Computed values

polar orthorhombic (Pca21) ZrO2 with Al on 3.12% of the cation sites, Ga on 3.12% of the cation sites and compensating vacancies on 1.56% of the O sites, stress-free, one quasi-random Zr30AlGaO63 cell, single domain, axis 1 the long one and 3 along the polarization as counted from fluorite by r²SCAN+rVV10 (remark: not checked against measurements) -> piezoelectric strain coefficient d31 -3.2 pm/V, piezoelectric strain coefficient d32 -4.4 pm/V, piezoelectric strain coefficient d15 -4.3 pm/V, piezoelectric strain coefficient d24 16.7 pm/V
Pca2₁ Hf0.5Zr0.5O2 with Al on 12.5% and Nb on 12.5% of the cation sites, stress-free, one quasi-random Hf12Zr12Al4Nb4O64 cell, single domain, axis 1 the long one and 3 along the polarization as counted from fluorite by PBEsol (remark: not checked against measurements; uncertain, as one strain is very soft) -> piezoelectric strain coefficient d31 -15.0 pm/V, piezoelectric strain coefficient d32 -1.8 pm/V, piezoelectric strain coefficient d15 -12.3 pm/V, piezoelectric strain coefficient d24 5.7 pm/V
polar orthorhombic (Pca21) Hf0.5Zr0.5O2 with La on 18.8% of the cation sites and compensating vacancies on 4.69% of the O sites, stress-free, one quasi-random Hf13Zr13La6O61 cell, single domain, axis 1 the long one and 3 along the polarization as counted from fluorite by PBEsol (remark: not checked against measurements) -> piezoelectric strain coefficient d31 -0.9 pm/V, piezoelectric strain coefficient d32 -0.9 pm/V, piezoelectric strain coefficient d15 -0.4 pm/V, piezoelectric strain coefficient d24 9.6 pm/V
Pca2_1 Hf0.5Zr0.5O2:(Al,Si) with 12.5% Al and 6.25% Si on the cation sublattice and 3.12% charge-compensating V_O on the O sublattice, stress-free, one quasi-random Hf13Zr13Al4Si2O62 cell, single domain, axis 1 the long one and 3 along the polarization as counted from fluorite by PBEsol (remark: not checked against measurements; uncertain, as one strain is very soft) -> piezoelectric strain coefficient d31 -17.7 pm/V, piezoelectric strain coefficient d32 -1.0 pm/V, piezoelectric strain coefficient d15 -20.5 pm/V, piezoelectric strain coefficient d24 14.2 pm/V